NiPdAu (Cmcm) / r2SCAN / net spin moment: 0.3 μB/atom
Fe2TaB2 (P21/m) / r2SCAN / net spin moment: 0.1 μB/atom
W3NpRb2O12 (R-3m) / r2SCAN / net spin moment: 0.0 μB/atom
Ba2Sr2La2Cu6O13 (Fmm2) / r2SCAN / net spin moment: 0.0 μB/atom
C13H12MnN8 (P-1) / r2SCAN+rVV10 / net spin moment: 0.0 μB/atom
Zn5Co4 (I4/mmm) / r2SCAN / net spin moment: 0.7 μB/atom
Ni3GeS4 (C2) / r2SCAN / net spin moment: 0.0 μB/atom
Rb4O4Cl (P2/m) / r2SCAN+rVV10 / net spin moment: 0.0 μB/atom
PuK2CsCl6 (R3) / r2SCAN+rVV10 / net spin moment: 0.5 μB/atom
Tl2U3Po6 (C2/m) / r2SCAN+rVV10 / net spin moment: 0.0 μB/atom
Cs2LiUCl6 (Fm-3m) / r2SCAN+U / net spin moment: 0.3 μB/atom
RhFeHf2 (Fm-3m) / r2SCAN / net spin moment: 0.0 μB/atom
NiPu2Sb4 (P-4m2) / r2SCAN+rVV10 / net spin moment: 0.0 μB/atom
MoF4 (Fmmm) / r2SCAN+U+rVV10 / net spin moment: 0.0 μB/atom
GaY2Te (Cmcm) / r2SCAN+rVV10 / net spin moment: 0.0 μB/atom
Zr6CrRb8Br20 (Fm-3m) / r2SCAN+rVV10 / net spin moment: 0.0 μB/atom